Computed values

* Hf3Sb (P1), Bi substituting for Sb, 1 in 8: PBEsol electronic DOS in a window of about ±0.4 eV centered on the Fermi energy 0.708 states/eV per atom
* LaAuZn2In (#119): SevenNet-l3i5 (machine-learned potential) volume per atom 21.8 Å³ per atom
* BaCu2Si (Pmmn), (100) surface, 8.3 Å film: HSE06 (remark: doubtful: it includes the strain energy of another functional's geometry) γ_surf 0.84 J/m²
* Mg3Ni8Sn (#8), neutral nickel monovacancy (V_{Ni}) (site 3 of 4), 36-atom cell, from the pure elements: LDA (remark: doubtful: it includes the strain energy of another functional's geometry) defect formation enthalpy ΔHf 1.45 eV
* Al2B2PSb2As (#8): TM electronic DOS in a window of about ±0.4 eV centered on the Fermi energy 0.120 states/eV per atom
* SnGe4C (Cm), (010) surface, 3.8 Å film: PET-OMAD-S (machine-learned potential) γ_surf 0.74 J/m²
* HgS (P42/mnm), (101) surface, 14.4 Å film: LDA VBM depth below vacuum 5.94 eV; vs experimental value: HgS (phase not stated): ionisation energy 5.9 eV (photoelectric threshold)
* PbSnS2 (#59): r2SCAN-L (remark: doubtful: it includes the strain energy of another functional's geometry) ΔHf -0.55 eV/atom
* KTlPb2Br6 (#146), antimony-for-lead substitution (Sb_{Pb}) (site 1 of 2), 1 in 6: PBEsol (remark: doubtful: the moment doesn't fit the electron count, so bands are partly filled on this k-mesh) total spin moment per cell 0.556 μB, maximum local spin moment 0.183 μB
* Ti4V3C2N5 (#2), neutral vanadium monovacancy (v_{V}) (next to 2 C and 4 N), 28-atom cell, from the pure elements: r2SCAN+D3(BJ) defect formation enthalpy ΔHf 2.96 eV
* Y3RuIn3Ge2 (#189): PET-OMAD-S (machine-learned potential) Hill-averaged shear modulus GH 46.33 GPa, Hill-averaged Young's modulus 117.5 GPa, stiffness matrix element C11 135.2 GPa, stiffness matrix element C12 44.08 GPa, stiffness matrix element C13 69.73 GPa, stiffness matrix element C33 124.3 GPa
* Au5Ag5Al2 (C2/m), Ni substituting for Al, 1 in 6: MACE-MPA-0 (machine-learned potential) energy of substitution 1.10 eV
* Pd5BiSe2 (#139), atomically thin sheet, 1 layer: HSE06+D3(BJ) (remark: doubtful: it includes the strain energy of another functional's geometry) ΔHf -0.24 eV/atom
* BiAsSe (#62): PBEsol ΔHf -0.15 eV/atom
* Ga3Al4P6As (#160), germanium-for-gallium substitution (Ge_{Ga}) (next to 4 P), 1 in 9: r2SCAN calculated largest gap near EF 1.047 eV, calculated HOMO-LUMO gap 0.000 eV
* FeBi2HfO6 (P21/c), (010) surface, 12.0 Å film: AM05 (remark: doubtful: it includes the strain energy of another functional's geometry) γ_surf 0.89 J/m²
* ScNi2Sb (#225), silicon-for-antimony substitution (Si_{Sb}), 1 in 8: PBEsol electronic DOS in a window of about ±0.4 eV centered on the Fermi energy 0.495 states/eV per atom
* FrInO2 (I-42d), neutral Fr vacancy, 32-atom cell: r2SCAN total spin moment per cell 1 μB, maximum local spin moment 0.070 μB
* CuAlSTe (010) surface (#9), 11.9 Å film: HSE06 calculated band-gap energy 2.12 eV
* CdHgSSe (#6), gold-for-cadmium substitution (Au_{Cd}) (site 1 of 2), 1 in 8: r2SCAN+rVV10 calculated largest gap near EF 0.422 eV, calculated HOMO-LUMO gap 0.000 eV
* Zr3Pd2Pt2As4 (#42): HSE06 ΔHf -0.98 eV/atom
* Zr2IrCo3 (#166), copper-for-iridium substitution (Cu_{Ir}), 1 in 4: TASK electronic DOS in a window of about ±0.4 eV centered on the Fermi energy 0.855 states/eV per atom, spin polarization P close to the Fermi level -24.09 %, total spin moment per cell 15.63 μB, maximum local spin moment 1.754 μB
* SrAu6Si (R-3m), (10-10) surface, 9.7 Å film: BEEF-vdW (remark: doubtful) electronic DOS in a window of about ±0.2 eV centered on the Fermi energy 0.355 states/eV per atom
* molybdenum phosphide (#187), fluorine-for-phosphorus substitution (F_{P}), 12.5% F: PBEsol+DMFT largest long-lived d-shell local moment in the paramagnetic state 0.108 μB, maximum instantaneous local moment of a d shell 1.756 μB
* RhPt5Zn6 (#10), neutral platinum monovacancy (V_{Pt}) (next to 4 Pt and 8 Zn), 24-atom cell: r2SCAN+rVV10 electronic DOS in a window of about ±0.4 eV centered on the Fermi energy 0.264 states/eV per atom
* beta-dichromium nitride, boron-for-nitrogen substitution (B_{N}) (site 1 of 2), 11.1% B: PBEsol+DMFT largest long-lived d-shell local moment in the paramagnetic state 0.580 μB, maximum instantaneous local moment of a d shell 2.066 μB
* Pb2SeTe (P2/m), (110) surface, 3.8 Å film: EV93 VBM depth below vacuum 3.76 eV
* PdCo2NiGe2 (11-20) surface (#156), 4.0 Å film: PBEsol+SOC electronic DOS in a window of about ±0.2 eV centered on the Fermi energy 0.999 states/eV per atom, maximum local spin moment 1.560 μB, highest atom-resolved orbital moment mL in absolute value 0.083 μB
* Pd3Se (110) surface (#63), 13.6 Å film: r2SCAN γ_surf 1.11 J/m²
* LaPtPdGa2 (100) surface (#129), 8.6 Å film: mBEEF electronic DOS in a window of about ±0.2 eV centered on the Fermi energy 0.658 states/eV per atom
* NbPt3 (I4/mmm), neutral Pt vacancy (site 1 of 2), 36-atom cell, Pt-rich: HSE06 (remark: doubtful: it includes the strain energy of another functional's geometry) defect formation enthalpy ΔHf 1.78 eV
* TiPd3Zn2 (110) surface (#123), 8.1 Å film: r2SCAN+D3(BJ)-ATM calculated band-gap energy 0.00 eV